DFT results

| compound | space group | method | electronic DOS in a window of about ±0.2 eV centered on the Fermi energy [states/eV per atom] |
|---|---|---|---|
| S3 Se1 Sn1 W1 | Pm, #6 | HSE06 | 0.152 |